{"compound": "orthorhombic Sb2W", "space_group": "Fdd2", "system": "cell parameters taken from CrSb2", "method": "PBE", "mean nearest-neighbor separation [angstrom]": 2.684, "average nearest-neighbor distance at the 6-coordinate W site [angstrom]": 2.692}
{"compound": "hexagonal AuBaBi", "space_group": "P63/mmc", "system": "cell parameters taken from BaAgBi", "method": "PBEsol", "mean nearest-neighbor separation [angstrom]": 3.109, "average nearest-neighbor distance at the 3-coordinate Au site [angstrom]": 2.841}
{"compound": "hexagonal lanthanum bromide", "space_group": "P63/m", "system": "+2.4% biaxial (0001) strain at constant perpendicular cell length", "method": "PBEsol", "mean nearest-neighbor separation [angstrom]": 3.072, "shortest bond length from Br to its first coordination sphere [angstrom]": 3.072, "maximum first-shell bond length around bromine [angstrom]": 3.206}
{"compound": "MoReSe4", "system": "two-dimensional crystal", "method": "PBE", "mean nearest-neighbor separation [angstrom]": 2.526, "thickness d from the bottommost to the topmost atom [angstrom]": 3.575, "a-axis lattice constant [angstrom]": 3.251, "lattice parameter b [angstrom]": 5.789, "average nearest-neighbor distance at the 3-coordinate Se site [angstrom]": 2.549}
{"compound": "cubic CGeNi", "space_group": "F-43m", "system": "cell parameters taken from NiSiC", "method": "PBEsol", "mean nearest-neighbor separation [angstrom]": 2.167, "average nearest-neighbor distance at the 4-coordinate Ge site [angstrom]": 2.167}
{"compound": "Bi3SbTe6", "system": "sheet, +1.2% biaxial strain in its plane", "method": "PBEsol", "mean nearest-neighbor separation [angstrom]": 3.048, "thickness d from the bottommost to the topmost atom [angstrom]": 7.387, "shortest bond length from Sb to its first coordination sphere [angstrom]": 2.950, "maximum first-shell bond length around antimony [angstrom]": 3.198}
{"compound": "cubic Ni2PdSn", "space_group": "Fm-3m", "system": "cell parameters taken from Ni2AuSn", "method": "PBE", "mean nearest-neighbor separation [angstrom]": 2.687, "average nearest-neighbor distance at the 8-coordinate Pd site [angstrom]": 2.687}
{"compound": "orthorhombic MgO4PtTi", "space_group": "Imma", "system": "+2% [001] uniaxial strain, lateral dimensions fixed", "method": "PBEsol", "mean nearest-neighbor separation [angstrom]": 1.996, "shortest bond length from Mg to its first coordination sphere [angstrom]": 2.019, "maximum first-shell bond length around magnesium [angstrom]": 2.091}
{"compound": "hexagonal Ba5Bi3", "space_group": "P63/mcm", "system": "+2% [1-100] uniaxial strain, lateral dimensions fixed", "method": "PBEsol", "mean nearest-neighbor separation [angstrom]": 3.556, "shortest bond length from Bi to its first coordination sphere [angstrom]": 3.498, "maximum first-shell bond length around bismuth [angstrom]": 4.523}
{"compound": "tetragonal Ca2O6TaTl", "space_group": "P4/mmm", "system": "cell parameters taken from Ca2InTaO6", "method": "PBE", "mean nearest-neighbor separation [angstrom]": 2.130, "average nearest-neighbor distance at the 6-coordinate Tl site [angstrom]": 2.096}
{"compound": "monoclinic GaN4ScY2", "space_group": "Cm", "system": "cell parameters taken from Y2ScInN4", "method": "r2SCAN", "mean nearest-neighbor separation [angstrom]": 2.170, "average nearest-neighbor distance at the 6-coordinate Ga site [angstrom]": 2.393}
{"compound": "trigonal CuAl2 (copper dialuminide)", "space_group": "P-3m1", "system": "cell parameters taken from NiAl2", "method": "PBEsol", "mean nearest-neighbor separation [angstrom]": 2.506, "average nearest-neighbor distance at the 6-coordinate Cu site [angstrom]": 2.506}
{"compound": "monoclinic ordered Sn0.75Ge0.25O2", "space_group": "Cm", "system": "cell parameters taken from Ti3GeO8", "method": "PBEsol", "mean nearest-neighbor separation [angstrom]": 1.881, "average nearest-neighbor distance at the 6-coordinate Sn site [angstrom]": 1.974}
{"compound": "HfMoRe2S4Se4", "system": "two-dimensional crystal", "method": "PBE", "mean nearest-neighbor separation [angstrom]": 2.458, "thickness d from the bottommost to the topmost atom [angstrom]": 3.492, "a-axis lattice constant [angstrom]": 3.290, "lattice parameter b [angstrom]": 11.38, "average nearest-neighbor distance at the 6-coordinate Re site [angstrom]": 2.463}
{"compound": "orthorhombic ordered Ga0.5Al0.5Sb", "space_group": "Pmc21", "system": "+1.8% shear deformation between [100] and [010]", "method": "PBE", "mean nearest-neighbor separation [angstrom]": 2.686, "shortest bond length from Al to its first coordination sphere [angstrom]": 2.686, "maximum first-shell bond length around aluminum [angstrom]": 2.705}
{"compound": "trigonal tellurium", "system": "uniaxial strain ε = -0.5% along [1-100]", "method": "PBE+D3(BJ)", "remark": "doubtful", "mean nearest-neighbor separation [angstrom]": 2.915, "shortest bond length from Te to its first coordination sphere [angstrom]": 2.915, "maximum first-shell bond length around tellurium [angstrom]": 2.916}
{"compound": "trigonal CoNi2Si6", "space_group": "P-3m1", "system": "+4.5% shear deformation between [1-100] and [0001]", "method": "PBE", "mean nearest-neighbor separation [angstrom]": 2.314, "shortest bond length from Co to its first coordination sphere [angstrom]": 2.299, "maximum first-shell bond length around cobalt [angstrom]": 2.341}
{"compound": "LiAlS2", "space_group": "P3m1", "system": "+3% biaxial strain in the (0001) plane, other dimensions held", "method": "PBEsol", "mean nearest-neighbor separation [angstrom]": 2.256, "shortest bond length from S to its first coordination sphere [angstrom]": 2.139, "maximum first-shell bond length around sulfur [angstrom]": 2.657}
{"compound": "cubic GeV3", "space_group": "Pm-3m", "system": "cell parameters taken from Nb3Ge", "method": "PBEsol", "mean nearest-neighbor separation [angstrom]": 2.865, "average nearest-neighbor distance at the 12-coordinate V site [angstrom]": 2.865}
{"compound": "monoclinic C5GeSi4Sn2", "space_group": "Pm", "system": "+1% [100] uniaxial strain, lateral dimensions fixed", "method": "PBE", "mean nearest-neighbor separation [angstrom]": 1.980, "shortest bond length from C to its first coordination sphere [angstrom]": 1.885, "maximum first-shell bond length around carbon [angstrom]": 2.239}
{"compound": "hexagonal HfSe4Ta", "space_group": "P-6m2", "system": "cell parameters taken from TaMoSe4", "method": "PBE+D3(BJ)", "mean nearest-neighbor separation [angstrom]": 2.597, "average nearest-neighbor distance at the 6-coordinate Hf site [angstrom]": 2.616}
{"compound": "orthorhombic Se2Ta3", "space_group": "Aem2", "system": "cell parameters taken from Ta3S2", "method": "PBE", "mean nearest-neighbor separation [angstrom]": 2.561, "mean first-shell distance at the Se site [angstrom]": 2.566}
{"compound": "GaGe2S5Sb", "system": "two-dimensional crystal", "method": "r2SCAN", "mean nearest-neighbor separation [angstrom]": 2.594, "thickness d from the bottommost to the topmost atom [angstrom]": 12.33, "a-axis lattice constant [angstrom]": 3.752, "average nearest-neighbor distance at the 6-coordinate Ga site [angstrom]": 2.576}
{"compound": "TiO2", "space_group": "P42/mnm", "system": "on the lattice of SnO2", "method": "LDA", "mean nearest-neighbor separation [angstrom]": 2.046, "average nearest-neighbor distance at the 6-coordinate Ti site [angstrom]": 2.054}